Simulation summary

| Formula | Symmetry | Case | Functional | Remark | Result |
|---|---|---|---|---|---|
| tetragonal PdSi2SrZn | I-4m2 | (100) surface plane, 8.5 Å film | DFT-PBE | - | mean density of states in a window of roughly ±0.2 eV centred on EF 0.414 states/eV per atom |
| cubic palladium (Pd) | Fm-3m | - | DFT-r2SCAN | - | mean density of states in a window of roughly ±0.2 eV centred on EF 1.994 states/eV per atom; mean carrier speed at the Fermi energy 3.000 10⁵ m/s |
| cubic indium (In) | I-43d | - | DFT-PBEsol | - | mean density of states in a window of roughly ±0.2 eV centred on EF 0.499 states/eV per atom |
| orthorhombic Ge2Si2TiV | F222 | - | DFT (LDA) | - | mean density of states in a window of roughly ±0.2 eV centred on EF 0.347 states/eV per atom |
| FeLaSi | - | (100) film, about 8 Å thick (on the ordered crystal's own axes), with Ce for the outermost La | PW91 | doubtful | mean density of states in a window of roughly ±0.2 eV centred on EF 1.058 states/eV per atom |
| trigonal Co2Mn | P-3m1 | (0001) surface plane, 11.9 Å film | DFT-PBEsol | doubtful | mean density of states in a window of roughly ±0.2 eV centred on EF 1.631 states/eV per atom |
| tetragonal Ga2Zr3 | P4/mbm | - | DFT-PBE | - | mean density of states in a window of roughly ±0.2 eV centred on EF 1.121 states/eV per atom |
| trigonal AuCuSb2 | P-3m1 | (10-10) surface plane, 7.5 Å film | DFT-PBE | - | mean density of states in a window of roughly ±0.2 eV centred on EF 0.291 states/eV per atom |